According to rev-vdW-DF2, the band of the Si-N stretch of NH bonded to Hf and Si (mixed with the motion of the slab's own bonds; one mode per cell) at the reacting site after the step N-H* + HfCl4 → N-HfCl3* + HCl on α-cristobalite SiO2(101) with 4.9 NH2 per nm² (1.6 nm² cell) (remark: not checked against measurements; one of several forms of this termination; the product may have lower forms) has an absolute IR intensity A per cell (E-field perpendicular to the surface) of 130 km/mol. At the DFT-PBEsol level, the band of the symmetric N-H stretch of weakly hydrogen-bonded NH2 bonded to Si (4 modes per cell) at the reacting site before the step N-H* + Hf(MeCp)2Me(OMe) → N-Hf(MeCp)2(OMe)* + CH4 on β-Si3N4(0001) with 6.0 NH2/nm² and 6.0 NH/nm² (computational cell 1.5 nm² in area) (remark: not checked against measurements) shows an absolute IR intensity A per cell (E-field perpendicular to the surface) of 7.6 km/mol. According to r2SCAN+rVV10, the band of the antisymmetric Si-C stretch of CH3 bonded to Si (mixed with the rock of CH3 bonded to Si; 2 modes per cell) at the reacting site after the step N-H* + SiMe3(NMe2) → N-SiMe3* + HNMe2 on Si(100)-2×1 saturated with one NH2 and one H per dimer (NH2 groups aligned on one side of the row) (computational cell 1.2 nm² in area) (remark: not checked against measurements; this method's intensities are noisy on Si and Ge, and weak ones by twofold or more; the product may have lower forms) has an absolute IR intensity A per cell (E-field perpendicular to the surface) of 0.9 km/mol. According to r2SCAN+rVV10, the band of the umbrella of CH3 bonded to Si (2 modes per cell) at the reacting site after the step O-H* + SiMe2(NMe2)2 → O-SiMe2(NMe2)* + HNMe2 on (-111) facet of monoclinic HfO2 hydroxylated to 2.3 terminal and 2.3 bridging OH sites per nm² (computational cell 1.3 nm² in area) (remark: not checked against measurements; the product may have lower forms) has an absolute IR intensity A per cell (E-field perpendicular to the surface) of 32 km/mol.